Computed values

crystal & case & functional & remark & result \\
\hline
Al diffusion along the Σ7 (321)[-111] symmetric tilt grain boundary in bcc Mo & - & r2SCAN meta-GGA & this method missed its lab check & substitutional aluminum energy relative to the most stable aluminum state there 0.00 eV; relative energy of the substitutional Al–vacancy pair on Mo sites, referenced to the most stable Al state there 1.49 eV; E(Al interstitial or interstitialcy) − E(most stable Al state there) 1.46 eV \\
Al diffusion along the coincidence interface of Cu(111) with Al-terminated wurtzite AlN(0001) & matched at 13:9 surface cells, rotated by 13.9°, AlN strained by -2.2% and -2.2% & RPBE & the same calculation in r2SCAN missed its lab check; an idealized interface & substitutional aluminum energy relative to the most stable aluminum state there 0.00 eV; relative energy of the substitutional Al–vacancy pair on Cu sites, referenced to the most stable Al state there 0.97 eV \\